{"formula": "Ag2MnSO6", "sg": "R3", "xc": "PBE0-1/3", "maximum spin magnetic moment on a single atom [μ_B]": 3.024, "50th-percentile optical transition energy [eV]": 9.208}
{"formula": "tetragonal Ga8N7Sb", "sg": "I-42m", "xc": "GGA-PBEsol", "atomic volume [Å³ per atom]": 13.0}
{"formula": "tetragonal Fe6GaTa", "sg": "P4/mmm", "case": "+3% uniaxial strain along [001]", "xc": "TM", "magnetization M [μ_B/atom]": 1.45}
{"formula": "H-type lanthanum pyrosilicate", "case": "+1.5% uniaxial strain along [010]", "measured": "unstrained La2Si2O7 (phase not stated): refractive index = 1.752 (at 589 nm, least principal value)", "xc": "GGA-PBEsol", "lowest zone-center optical phonon frequency (negative if imaginary) [cm-1]": 45.02, "average electronic part of the relative permittivity": 3.738, "static refractive index n(0) averaged over directions": 1.933}